Simulation summary

Calculations on triclinic Ta₄As₅P₃ (P1, #1) with LAK (remark: doubtful: it includes the strain energy of another functional's geometry) yield an energy of mixing from TaAs2 and TaP2 in the C2/m structure of 16.84 meV/atom.